First-principles data

crystal, space group, system, method, result
Ba2 Ge7 Pd12, "P-6, #174", (21-31)-oriented surface, r²SCAN, surface energy per unit area 0.96 J m-2
CsHg2Br5, P21/m, -, r2SCAN+rVV10, K_0 16 GPa